First-principles data

With DFT-LDA, we obtain for PtMoO4 (space group P2_12_12) (remark: doubtful: it includes the strain energy of another functional's geometry) a relative energy E_rel (reference: P2/c ordering) of 49.17 meV/atom.
With MACE-MPA-0 (machine-learned potential), we obtain for Hf2ZrFe4Ge4 (space group Immm) a formation energy of -0.49 eV/atom.
Calculations on Cd2Hg2S3Se (space group Pm) with TASK (remark: doubtful) yield a hole effective mass m_h* harmonically averaged over directions of 0.295 m₀.
With HSE06+D3, we obtain for C6H7FO3 (space group P1) (at 1 GPa) a maximum distance from C to its first-shell neighbors of 1.089 angstrom and a ΔV/V_0 of -5.430 %.